| Crystal | System | Functional | Remark | Ground-state IAO charge of Si [e] |
|---|---|---|---|---|
| pseudomorphic Si0.5Ge0.5 on Si(001) | Si atom (bonded to 2 Si at 2.36 Å and 1 Ge at 2.48 Å; 2.1 Å from the defect's centre; 6.0 Å into the Si0.5Ge0.5 from the interface) at a Ge vacancy (charge -2; 4.9 Å into the Si0.5Ge0.5 from the interface) in a stack | DFT-HSE06 | one small model of the interface | -0.06 |
| SiO2/Si0.75Ge0.25(001) strained to Si | Si atom (bonded to 4 Si at 2.35 to 2.37 Å; 2.4 Å from the defect's centre; 2.0 Å into the Si0.75Ge0.25 from the interface) at a Si vacancy (charge -1; spin moment 1 μB; 3.4 Å into the Si0.75Ge0.25 from the interface) in a stack | DFT-HSE06 | one small model of the interface; the alloy is an ordered stand-in; atoms move off their sites; a bond of the stack has broken; the defect has rebonded away from its first site | -0.17 |
| 1.5% biaxially compressed SiO2/Si(001) | Si atom (bonded to 3 Si at 2.36 to 2.38 Å; 0.0 Å from the defect's centre; 0.5 Å into the Si from the interface) at a Si dangling bond (backed by three Si) (charge -1; 0.5 Å into the Si from the interface) in a stack | DFT-HSE06 | one small model of the interface | -0.29 |
| Si4O5N2-on-silicon system with (001) substrate orientation | Si atom (bonded to 1 H at 1.49 Å, 1 O at 1.63 Å and 2 Si at 2.32 to 2.36 Å; bonded to the added H; 1.1 Å into the Si from the interface) at a regular Si-Si bond with added 2 H (charge 0; 1.0 Å into the Si from the interface) in a stack | DFT-HSE06 | one small model of the interface; a bond of the stack has broken | 0.69 |
| amorphous SiO2 on amorphous InGaZnO4 | Si atom (bonded to 4 O at 1.58 to 1.68 Å; 3.3 Å from the defect's centre; 0.3 Å into the amorphous SiO2 from the interface) at an O vacancy (charge +2; 3.2 Å into the amorphous SiO2 from the interface) in a stack | DFT-HSE06 | one small model of the interface; includes a wider rearrangement of the stack; atoms move off their sites | 1.73 |
| nitrided SiO2 layer on the basal faces of 4H-SiC | Si atom (bonded to 1 H at 1.74 Å and 4 C at 1.90 to 1.98 Å; bonded to the added H; 3.2 Å into the 4H-SiC from the interface at the Si face (0001) of 4H-SiC) at interstitial H (charge -1; 2.5 Å into the 4H-SiC from the interface at the Si face (0001) of 4H-SiC) in a stack | DFT-HSE06 | one small model of the interface | 1.05 |
| GaN(1-100) with an overlayer of SiO2 | Si atom (bonded to 4 O at 1.58 to 1.67 Å; 2.8 Å from the defect's centre; 1.8 Å into the amorphous SiO2 from the interface) at an N vacancy with added 2 H (charge +3; 0.3 Å into the amorphous SiO2 from the interface) in a stack | DFT-HSE06 | one small model of the interface; atoms move off their sites; the passivant doesn't stay bonded at the defect; a lower structure may be missing | 1.79 |
| SiO2/Si0.5Ge0.5(001) strained to Si | Si atom (bonded to 2 Si at 2.31 to 2.34 Å and 1 Ge at 2.44 Å; 0.0 Å from the defect's centre; 0.7 Å into the Si0.5Ge0.5 from the interface) at a Si dangling bond (backed by two Si and one Ge, a centre of the Pb family) (charge -1; 0.7 Å into the Si0.5Ge0.5 from the interface) in a stack | DFT-HSE06 | one small model of the interface; the alloy is an ordered stand-in | -0.28 |
| amorphous Hf0.5Zr0.5O2/amorphous SiO2 heterostructure | Si atom (bonded to 4 O at 1.60 to 1.65 Å; 3.4 Å from the defect's centre; 2.3 Å into the amorphous SiO2 from the interface) at interstitial H (charge +1; 2.0 Å into the amorphous SiO2 from the interface) in a stack | DFT-HSE06 | one small model of the interface | 1.80 |
| SiO2 on the Si3N4 substrate | Si atom (bonded to 4 O at 1.58 to 1.96 Å; 2.5 Å from the defect's centre; 2.8 Å into the amorphous SiO2 from the interface) at an O vacancy (charge +2; 5.1 Å into the amorphous SiO2 from the interface) in a stack | DFT-HSE06 | one small model of the interface | 1.85 |
| Si2N2O-on-silicon system with (001) substrate orientation | Si atom (bonded to 1 O at 1.66 Å and 3 Si at 2.41 to 2.47 Å; 1.4 Å from the defect's centre; 0.6 Å into the Si from the interface) at an O vacancy (charge 0; 0.1 Å into the Si from the interface) in a stack | DFT-HSE06 | one small model of the interface | 0.51 |
| HfO2-on-silicon system with (001) substrate orientation | Si atom (bonded to 3 Si at 2.31 to 2.33 Å; 4.0 Å from the defect's centre; 4.5 Å into the Si from the interface) at a Si vacancy (charge -1; spin moment 1 μB; 4.6 Å into the Si from the interface) in a stack | DFT-HSE06 | one small model of the interface; atoms move off their sites | -0.06 |
| monoclinic HfO2(001)/amorphous SiO2 stack | Si atom (bonded to 3 O at 1.62 to 1.66 Å and 1 Si at 2.36 Å; 1.6 Å from the defect's centre; 2.9 Å into the amorphous SiO2 from the interface) at an O vacancy (charge 0; 2.0 Å into the amorphous SiO2 from the interface) in a stack | DFT-HSE06 | one small model of the interface | 1.36 |
| HfO2/SiO2 on Si0.75Ge0.25(001) strained to Si | Si atom (bonded to 3 Si at 2.30 to 2.34 Å and 1 Ge at 2.37 Å; 4.1 Å from the defect's centre; 6.0 Å into the Si0.75Ge0.25 from the Si0.75Ge0.25/SiO2 interface at the channel's upper face) at C on Si's site with added H (charge -1; 3.0 Å into the Si0.75Ge0.25 from the Si0.75Ge0.25/SiO2 interface at the channel's upper face) in a stack | DFT-HSE06 | one small model of the interface; the alloy is an ordered stand-in | 0.04 |